Task: estimate the r2SCAN result for Zn2Ba2AsSbF2 (space group P4mm).
Answer: formation energy per atom -2.05 eV/atom